{"formula": "Ga2BiAs", "sg": "P-4m2", "xc": "r2SCAN+rVV10", "V/N [Å³ per atom]": 27}
{"formula": "Fe₃Rh₄Sn", "sg": "P4/mmm", "xc": "DFT-r2SCAN", "g(EF) [per eV per atom]": 0.35}